LaPt2ZnSi in P4/nmm
functional: PBEsol
density of states N(E) averaged over approximately E_F ± 0.4 eV: 0.685 states/eV per atom

HfAg in P4/nmm
functional: rev-vdW-DF2
ΔH_f: -0.12 eV per atom